DFT results

NbMo8 (I4/mmm) ((001)-plane biaxial strain: -1%) was studied in r2SCAN, where its electronic DOS in a window of about ±0.2 eV centered on the Fermi energy equals 0.523 states/eV per atom, its elastic strain energy equals 5.302 meV atom⁻¹ and its mean biaxial stress (tension positive) equals -5.470 GPa.

Within PBEsol, Li2PdAl (F-43m) (remark: doubtful) is found to have an electronic DOS in a window of about ±0.2 eV centered on the Fermi energy of 0.366 states/eV per atom and an average electron speed at the Fermi level of 8.544 10⁵ m/s.

MnPtZn2 (I4/mmm) (external pressure of 3 GPa) was studied in PBEsol+SOC, where its electronic DOS in a window of about ±0.2 eV centered on the Fermi energy equals 0.309 states/eV per atom, its highest spin magnetic moment among all atomic sites equals 3.474 μB and its largest absolute orbital contribution to an atom's magnetic moment equals 0.036 μB.

W2Co2NiRh (C2) (+1.6% biaxial (001) strain at constant perpendicular cell length) was studied in HSE06, where its electronic DOS in a window of about ±0.2 eV centered on the Fermi energy equals 0.550 states/eV per atom, its elastic strain energy equals 13.32 meV atom⁻¹ and its mean biaxial stress (tension positive) equals 10.13 GPa.

SbB2NAs2 (Imm2) was studied in MS-B86bl, where its electronic DOS in a window of about ±0.2 eV centered on the Fermi energy equals 0.224 states/eV per atom.

Within SCAN, SrPbCu2As2 (P-3m1) is found to have an electronic DOS in a window of about ±0.2 eV centered on the Fermi energy of 0.200 states/eV per atom.

CaMn2As2 (P-3m1) was studied in N12 (remark: not the ground state), where its electronic DOS in a window of about ±0.2 eV centered on the Fermi energy equals 0.665 states/eV per atom, its DOS spin polarization near E_F equals 21.48 % and its highest spin magnetic moment among all atomic sites equals 1.946 μB.

Within PBEsol, RePt6Zn (P4/mmm) is found to have an electronic DOS in a window of about ±0.2 eV centered on the Fermi energy of 0.768 states/eV per atom.

Within r2SCAN, AuCo2Sn2 (Pmma) is found to have an electronic DOS in a window of about ±0.2 eV centered on the Fermi energy of 0.503 states/eV per atom, a DOS spin polarization near E_F of -15.32 % and a highest spin magnetic moment among all atomic sites of 1.217 μB.

GdCuSi (P6_3/mmc) (-4.5% biaxial (10-10) strain at constant perpendicular cell length) was studied in r2SCAN, where its electronic DOS in a window of about ±0.2 eV centered on the Fermi energy equals 0.302 states/eV per atom, its DOS spin polarization near E_F equals 57.43 % and its highest spin magnetic moment among all atomic sites equals 6.823 μB.

Within r²SCAN+SOC, ordered MnSn0.5Ge0.5 (I4mm) ((001)-plane biaxial strain: +1%) is found to have an electronic DOS in a window of about ±0.2 eV centered on the Fermi energy of 0.678 states/eV per atom, an average electron speed at the Fermi level of 1.302 10⁵ m/s, an elastic strain energy of 2.475 meV atom⁻¹ and a mean biaxial stress (tension positive) of 2.562 GPa.

Pd5CuP (P4/mmm) was studied in PBEsol, where its electronic DOS in a window of about ±0.2 eV centered on the Fermi energy equals 0.541 states/eV per atom.

Within r²SCAN+rVV10, Ti3S3Se2Te (P3m1) is found to have an electronic DOS in a window of about ±0.2 eV centered on the Fermi energy of 0.304 states/eV per atom.

Within OFR2, CaRuN3 (Cmcm) is found to have an electronic DOS in a window of about ±0.2 eV centered on the Fermi energy of 0.459 states/eV per atom.

Within r2SCAN, Ni2PdIn4 (R-3m) is found to have an electronic DOS in a window of about ±0.2 eV centered on the Fermi energy of 0.505 states/eV per atom, a modulus of rigidity (Hill average) of 20.48 GPa, an E_Hill of 57.33 GPa, an elastic constant C11 of 108.2 GPa, an elastic constant C12 of 88.09 GPa and an elastic constant C13 of 88.19 GPa.

CdAg3 (Pm-3m) was studied in r2SCAN, where its electronic DOS in a window of about ±0.2 eV centered on the Fermi energy equals 0.261 states/eV per atom and its average electron speed at the Fermi level equals 13.35 10⁵ m/s.